Simulation summary

melt-quenched amorphous InGaZnO4 (quench rate 3 K/ps), H atom (neighbours Zn at 1.74 Å (which has 3 O), In at 2.07 Å (4 O), In at 2.09 Å (5 O); nearest O at 2.66 and 2.77 Å) at an O vacancy holding one H (charge +1; as H on metal; the missing O was bonded to 2 In and 1 Zn; nearest metals Zn at 1.8 Å, In at 2.1 Å, In at 2.1 Å, Ga at 3.3 Å and Zn at 3.5 Å) by r2SCAN meta-GGA (remark: such values missed their lab check, which had only other elements; a learned potential made the glass; the sign means little, as η is near 1) -> ²H NMR quadrupolar coupling parameter C_Q -0.037 MHz, quadrupolar asymmetry 0.93